First-principles data

amorphous mixed oxide of indium, gallium and zinc in the atomic proportions 2:1:3, O atom (bonded to 2 In and 2 Zn; 2.18 Å from the defect) at interstitial H (charge -1; as a hydroxyl; nearest metals Zn at 2.5 Å, In at 2.5 Å, Zn at 2.5 Å, Zn at 2.6 Å and In at 2.7 Å) by r2SCAN (remark: not checked against measurements; a learned potential made the glass; it may ionize in a larger cell; metals trap two of the electrons, and in HSE06 such forms are almost never as stable as charge +1; without the cell's charged background, about 0.2 eV higher per unit of positive charge; with the core hole its sign may differ) → O 1s XPS binding energy shift (initial-state approximation) referenced to the mean of all O sites in the defect-free film 0.20 eV, initial-state ΔBE(O 1s) vs. the same atom without the defect 0.18 eV
amorphous mixed oxide of indium, gallium and zinc in the atomic proportions 3:1:1, O atom (bonded to 3 In and 1 Ga; 2.73 Å from the defect) (the higher in shift of 2 such) at an O vacancy (charge +2; the missing O was bonded to 4 In; nearest metals In at 2.2 Å, In at 2.6 Å, In at 2.7 Å, In at 3.1 Å and In at 3.6 Å) by r2SCAN (remark: not checked against measurements; a learned potential made the glass; without the cell's charged background, about 0.2 eV higher per unit of positive charge; with the core hole its sign may differ) → O 1s XPS binding energy shift (initial-state approximation) referenced to the mean of all O sites in the defect-free film 0.88 eV, initial-state ΔBE(O 1s) vs. the same atom without the defect 0.24 eV
amorphous mixed oxide of indium, gallium and zinc in the atomic proportions 2:3:1, O atom (bonded to 1 In, 1 Ga and 1 Zn; 3.62 Å from the defect) at an O vacancy holding two H (charge +2; as one H on metal and a hydroxyl; the missing O was bonded to 2 In and 1 Ga; nearest metals Ga at 1.8 Å, In at 2.1 Å, In at 2.5 Å, Ga at 2.9 Å and Zn at 3.1 Å) by r2SCAN (remark: not checked against measurements; a learned potential made the glass; without the cell's charged background, about 0.2 eV higher per unit of positive charge; with the core hole its sign may differ) → O 1s XPS binding energy shift (initial-state approximation) referenced to the mean of all O sites in the defect-free film -0.26 eV, initial-state ΔBE(O 1s) vs. the same atom without the defect 0.02 eV
amorphous In-Ga oxide (In:Ga = 2:1), O atom (bonded to 3 In and 1 Ga; 3.17 Å from the defect) at interstitial H (charge +1; as a hydroxyl; nearest metals In at 2.6 Å, Ga at 2.6 Å, In at 2.7 Å, In at 2.8 Å and In at 3.5 Å) by r2SCAN (remark: not checked against measurements; a learned potential made the glass; without the cell's charged background, about 0.2 eV higher per unit of positive charge; with the core hole its sign may differ) → O 1s XPS binding energy shift (initial-state approximation) referenced to the mean of all O sites in the defect-free film 0.01 eV, initial-state ΔBE(O 1s) vs. the same atom without the defect 0.01 eV
amorphous gallium zinc oxide with an atomic Ga:Zn ratio of 2:1, O atom (bonded to 3 Ga; 3.16 Å from the defect) at an O vacancy holding one H (charge +1; as H on metal; the missing O was bonded to 2 Ga and 2 Zn; nearest metals Ga at 1.7 Å, Ga at 2.2 Å, Zn at 2.5 Å, Zn at 2.5 Å and Zn at 2.9 Å) by r2SCAN (remark: not checked against measurements; a learned potential made the glass; without the cell's charged background, about 0.2 eV higher per unit of positive charge; with the core hole its sign may differ) → O 1s XPS binding energy shift (initial-state approximation) referenced to the mean of all O sites in the defect-free film 0.17 eV, initial-state ΔBE(O 1s) vs. the same atom without the defect 0.16 eV
amorphous indium zinc oxide with an atomic In:Zn ratio of 2:1, O atom (bonded to 4 In; 3.05 Å from the defect) at an O vacancy holding two H (charge 0; as two H on metals; the missing O was bonded to 3 In and 1 Zn; nearest metals In at 2.0 Å, In at 2.1 Å, In at 2.4 Å, Zn at 2.7 Å and In at 3.3 Å) by r2SCAN (remark: not checked against measurements; a learned potential made the glass; with the core hole its sign may differ) → O 1s XPS binding energy shift (initial-state approximation) referenced to the mean of all O sites in the defect-free film 0.15 eV, initial-state ΔBE(O 1s) vs. the same atom without the defect -0.12 eV
amorphous In-Ga-Zn oxide (In:Ga:Zn = 1:1:4), O atom (bonded to 1 In, 1 Ga and 2 Zn; 2.82 Å from the defect) at an O vacancy holding one H (charge -1; as H on metal; the missing O was bonded to 1 Ga and 2 Zn; nearest metals Ga at 1.6 Å, Zn at 1.7 Å, Zn at 2.3 Å, Zn at 3.1 Å and Zn at 3.2 Å) by r2SCAN (remark: not checked against measurements; a learned potential made the glass; metals trap two of the electrons, and in HSE06 such forms are almost never as stable as charge +1; without the cell's charged background, about 0.2 eV higher per unit of positive charge; with the core hole its sign may differ) → O 1s XPS binding energy shift (initial-state approximation) referenced to the mean of all O sites in the defect-free film 0.21 eV, initial-state ΔBE(O 1s) vs. the same atom without the defect -0.19 eV
amorphous In-Ga-Zn oxide (In:Ga:Zn = 1:4:1), O atom (neighbours Ga at 1.87 Å (which has 4 O), Ga at 1.94 Å (4 O), Ga at 2.07 Å (5 O), In at 2.43 Å (6 O); 3.42 Å from the defect) at an O vacancy holding one H (charge +1; as H on metal; the missing O was bonded to 1 In, 1 Ga and 2 Zn; nearest metals Zn at 1.9 Å, Zn at 1.9 Å, In at 2.2 Å, Ga at 2.5 Å and Ga at 3.6 Å) by r2SCAN (remark: not checked against measurements; a learned potential made the glass; without the cell's charged background, about 0.2 eV higher per unit of positive charge; with the core hole its sign may differ) → O 1s XPS binding energy shift (initial-state approximation) referenced to the mean of all O sites in the defect-free film 0.95 eV, initial-state ΔBE(O 1s) vs. the same atom without the defect 0.78 eV
amorphous indium zinc oxide with an atomic In:Zn ratio of 1:5, O atom (bonded to 3 Zn; to 1 In and 3 Zn without the defect; 1.69 Å from the defect) at interstitial H (charge -1; as a hydroxyl; nearest metals Zn at 2.5 Å, Zn at 2.6 Å, Zn at 2.6 Å, Zn at 2.7 Å and In at 2.7 Å) by r2SCAN (remark: not checked against measurements; a learned potential made the glass; it may ionize in a larger cell; metals trap two of the electrons, and in HSE06 such forms are almost never as stable as charge +1; includes a lasting rearrangement of the glass; without the cell's charged background, about 0.2 eV higher per unit of positive charge; with the core hole its sign may differ) → O 1s XPS binding energy shift (initial-state approximation) referenced to the mean of all O sites in the defect-free film -0.32 eV, initial-state ΔBE(O 1s) vs. the same atom without the defect -0.89 eV
amorphous In-Ga-Zn oxide (In:Ga:Zn = 10:1:1), O atom (bonded to 4 In; 3.69 Å from the defect) at an O vacancy (charge +2; the missing O was bonded to 4 In; nearest metals In at 2.1 Å, In at 2.2 Å, In at 2.5 Å, In at 2.6 Å and Zn at 3.4 Å) by r2SCAN (remark: not checked against measurements; a learned potential made the glass; without the cell's charged background, about 0.2 eV higher per unit of positive charge; with the core hole its sign may differ) → O 1s XPS binding energy shift (initial-state approximation) referenced to the mean of all O sites in the defect-free film 0.06 eV, initial-state ΔBE(O 1s) vs. the same atom without the defect -0.14 eV
amorphous mixed oxide of indium, gallium and zinc in the atomic proportions 1:3:2, O atom (bonded to 2 Ga and 1 Zn; 2.87 Å from the defect) at an O vacancy holding two H (charge 0; as two H on metals; the missing O was bonded to 1 Ga and 3 Zn; nearest metals Zn at 1.7 Å, Zn at 2.0 Å, Ga at 2.3 Å, Zn at 2.9 Å and Ga at 3.2 Å) by r2SCAN (remark: not checked against measurements; a learned potential made the glass; with the core hole its sign may differ) → O 1s XPS binding energy shift (initial-state approximation) referenced to the mean of all O sites in the defect-free film -0.35 eV, initial-state ΔBE(O 1s) vs. the same atom without the defect 0.25 eV
amorphous mixed oxide of indium, gallium and zinc in the atomic proportions 1:3:6, O atom (bonded to 1 Ga and 3 Zn; 2.56 Å from the defect) at an O vacancy holding one H (charge -1; as H on metal; the missing O was bonded to 4 Zn; nearest metals Zn at 1.6 Å, Zn at 1.8 Å, Zn at 1.8 Å, Zn at 2.3 Å and Zn at 3.1 Å) by r2SCAN (remark: not checked against measurements; a learned potential made the glass; metals trap two of the electrons, and in HSE06 such forms are almost never as stable as charge +1; without the cell's charged background, about 0.2 eV higher per unit of positive charge; with the core hole its sign may differ) → O 1s XPS binding energy shift (initial-state approximation) referenced to the mean of all O sites in the defect-free film 0.30 eV, initial-state ΔBE(O 1s) vs. the same atom without the defect 0.03 eV
amorphous gallium zinc oxide with an atomic Ga:Zn ratio of 1:2, O atom (bonded to 1 Ga and 3 Zn; 3.78 Å from the defect) at an O vacancy (charge 0; the missing O was bonded to 1 Ga and 3 Zn; nearest metals Ga at 1.4 Å, Zn at 2.0 Å, Zn at 2.4 Å, Zn at 2.5 Å and Ga at 3.4 Å) by r2SCAN (remark: not checked against measurements; a learned potential made the glass; includes a lasting rearrangement of the glass; with the core hole its sign may differ) → O 1s XPS binding energy shift (initial-state approximation) referenced to the mean of all O sites in the defect-free film 0.05 eV, initial-state ΔBE(O 1s) vs. the same atom without the defect -0.40 eV
a-InGaZnO4 obtained at a quenching rate of 3 K ps⁻¹, O atom (bonded to 2 Ga and 1 Zn; 3.09 Å from the defect) at an O vacancy with one H 2.2 Å away (charge -1; as H on metal; the missing O was bonded to 2 Ga and 1 Zn; the metals nearest to the vacant site are Ga at 1.6 Å, Ga at 1.6 Å, Zn at 2.1 Å, Ga at 3.2 Å and Zn at 3.4 Å) by r2SCAN (remark: not checked against measurements; a learned potential made the glass; metals trap two of the electrons, and in HSE06 such forms are almost never as stable as charge +1; without the cell's charged background, about 0.2 eV higher per unit of positive charge; with the core hole its sign may differ) → O 1s XPS binding energy shift (initial-state approximation) referenced to the mean of all O sites in the defect-free film 0.06 eV, initial-state ΔBE(O 1s) vs. the same atom without the defect 0.04 eV
amorphous mixed oxide of indium, gallium and zinc in the atomic proportions 1:2:1, O atom (bonded to 2 In and 2 Ga; 3.47 Å from the defect) at an O vacancy with one H 3.9 Å away (charge -1; as H on metal; the missing O was bonded to 1 In, 2 Ga and 1 Zn; the metals nearest to the vacant site are Ga at 1.8 Å, In at 2.0 Å, In at 2.2 Å, Zn at 2.5 Å and In at 3.2 Å) by r2SCAN (remark: not checked against measurements; a learned potential made the glass; the structure isn't a minimum in HSE06; metals trap two of the electrons, and in HSE06 such forms are almost never as stable as charge +1; without the cell's charged background, about 0.2 eV higher per unit of positive charge; with the core hole its sign may differ) → O 1s XPS binding energy shift (initial-state approximation) referenced to the mean of all O sites in the defect-free film -0.26 eV, initial-state ΔBE(O 1s) vs. the same atom without the defect -0.22 eV
amorphous indium gallium oxide with an atomic In:Ga ratio of 1:1, O atom (bonded to 3 In and 1 Ga; 2.71 Å from the defect) at an O vacancy holding one H (charge -1; as H on metal; the missing O was bonded to 1 In and 3 Ga; nearest metals In at 1.5 Å, Ga at 1.7 Å, Ga at 2.1 Å, Ga at 2.7 Å and Ga at 3.0 Å) by r2SCAN (remark: not checked against measurements; a learned potential made the glass; metals trap two of the electrons, and in HSE06 such forms are almost never as stable as charge +1; includes a lasting rearrangement of the glass; without the cell's charged background, about 0.2 eV higher per unit of positive charge; with the core hole its sign may differ) → O 1s XPS binding energy shift (initial-state approximation) referenced to the mean of all O sites in the defect-free film 0.39 eV, initial-state ΔBE(O 1s) vs. the same atom without the defect 0.15 eV